Computed values

Compound; Case; Theory; Remark; Result
GeS2 in non-crystalline form; one N2 molecule; transition-state theory on rev-vdW-DF2 on r2SCAN+rVV10 geometries; "not checked against measurements; a learned potential made the glass; uncertain by an order of magnitude or more; a real film may be far more permeable; in some cells the top is approximate, as no saddle converged, or one of the path's saddles is unconfirmed, so the barrier may be too low, or the energy may include a settling of the glass"; "log₁₀[P/(mol m⁻¹ s⁻¹ Pa⁻¹)] for the dilute gas at 25 °C, 5-cell median -23.8; log₁₀[P/(mol m⁻¹ s⁻¹ Pa⁻¹)] for the dilute gas at 200 °C, 5-cell median -20.4; log₁₀[P/(mol m⁻¹ s⁻¹ Pa⁻¹)] for the dilute gas at 400 °C, 5-cell median -18.7"
GeSe in non-crystalline form; one H2O molecule; transition-state theory on r2SCAN on r2SCAN+rVV10 geometries; "not checked against measurements; a learned potential made the glass; uncertain by an order of magnitude or more; a real film may be far more permeable; in some cells a lower path may be missing, or what the saddle joins is unconfirmed, or the barrier is only a lower bound for its path"; "log₁₀[P/(mol m⁻¹ s⁻¹ Pa⁻¹)] for the dilute gas at 200 °C, 5-cell median -24.7; log₁₀[P/(mol m⁻¹ s⁻¹ Pa⁻¹)] for the dilute gas at 400 °C, 5-cell median -21.9"
amorphous ZrSiO4; one Ne atom; transition-state theory on PBE0-D3(BJ) on r2SCAN+rVV10 geometries; "not checked against measurements; a learned potential made the glass; uncertain by an order of magnitude or more; a real film may be far more permeable"; "log₁₀[P/(mol m⁻¹ s⁻¹ Pa⁻¹)] for the dilute gas at 25 °C, 5-cell median -35.2; log₁₀[P/(mol m⁻¹ s⁻¹ Pa⁻¹)] for the dilute gas at 200 °C, 5-cell median -27.3; log₁₀[P/(mol m⁻¹ s⁻¹ Pa⁻¹)] for the dilute gas at 400 °C, 5-cell median -23.2; log₁₀[P/(mol m⁻¹ s⁻¹ Pa⁻¹)] for the dilute gas at 900 °C, 5-cell median -19.1"
amorphous GeO2; one Ar atom, at one cell's bottleneck, in a ring of 7 Ge and 7 O atoms, centred 2.11 Å from the nearest atom of the undisturbed glass, closest contact Ar to O 2.73 Å; transition-state theory on r2SCAN+rVV10; "not checked against measurements; a learned potential made the glass; uncertain by an order of magnitude or more; a real film may be far more permeable"; "log₁₀[P/(mol m⁻¹ s⁻¹ Pa⁻¹)] (that cell, dilute gas, 25 °C) -26.9; log₁₀[P/(mol m⁻¹ s⁻¹ Pa⁻¹)] (that cell, dilute gas, 200 °C) -22.2; log₁₀[P/(mol m⁻¹ s⁻¹ Pa⁻¹)] (that cell, dilute gas, 400 °C) -19.7"
GeSe2 in non-crystalline form; one NH3 molecule; transition-state theory on PBE0-D3(BJ) on r2SCAN+rVV10 geometries; "not checked against measurements; a learned potential made the glass; uncertain by an order of magnitude or more; a real film may be far more permeable; in some cells a lower path may be missing, or the top is approximate, as no saddle converged, or one of the path's saddles is unconfirmed, so the barrier may be too low"; "log₁₀[P/(mol m⁻¹ s⁻¹ Pa⁻¹)] for the dilute gas at 200 °C, 5-cell median -18.0; log₁₀[P/(mol m⁻¹ s⁻¹ Pa⁻¹)] for the dilute gas at 400 °C, 5-cell median -17.2"
amorphous SiOₓ with x = 1.5 (modelled as Si44O66); one triplet O2 molecule, at one cell's bottleneck, in a ring of 7 Si and 5 O atoms, centred 2.14 Å from the nearest atom of the undisturbed glass, closest contact O to O 2.55 Å; transition-state theory on r2SCAN+rVV10; "not checked against measurements; the glass is a bond-switching model; the search can miss sites where the gas takes an electron or reacts; uncertain by an order of magnitude or more; a real film may be far more permeable"; "log₁₀[P/(mol m⁻¹ s⁻¹ Pa⁻¹)] (that cell, dilute gas, 25 °C) -25.0; log₁₀[P/(mol m⁻¹ s⁻¹ Pa⁻¹)] (that cell, dilute gas, 200 °C) -21.4; log₁₀[P/(mol m⁻¹ s⁻¹ Pa⁻¹)] (that cell, dilute gas, 400 °C) -19.6; log₁₀[P/(mol m⁻¹ s⁻¹ Pa⁻¹)] (that cell, dilute gas, 900 °C) -17.5"
Nb2O5 in non-crystalline form; one Kr atom; transition-state theory on rev-vdW-DF2 on r2SCAN+rVV10 geometries; "not checked against measurements; a learned potential made the glass; uncertain by an order of magnitude or more; a real film may be far more permeable; in some cells one of the path's saddles is unconfirmed, so the barrier may be too low, or the gas only turns or shifts at the saddle"; "log₁₀[P/(mol m⁻¹ s⁻¹ Pa⁻¹)] for the dilute gas at 25 °C, 5-cell median -59.3; log₁₀[P/(mol m⁻¹ s⁻¹ Pa⁻¹)] for the dilute gas at 200 °C, 5-cell median -42.7; log₁₀[P/(mol m⁻¹ s⁻¹ Pa⁻¹)] for the dilute gas at 400 °C, 5-cell median -34.3"